First-principles data

Formula & Space group & Functional & Result \\
\hline
(1 0 0)-oriented ordered Cd0.5Zn0.5S surface & I-42d & r2SCAN+rVV10 & surface energy σ 0.82 J m-2 \\
Hg2SiO4 & Fddd & the study of doping limits (r2SCAN+rVV10, against HSE06's band edges) & lowest Fermi level attainable by p-type doping, referenced to the VBM 0.51 eV; n-type pinning energy below the CBM -0.23 eV; min(n-type doping limit below CBM, p-type doping limit above VBM) -0.23 eV \\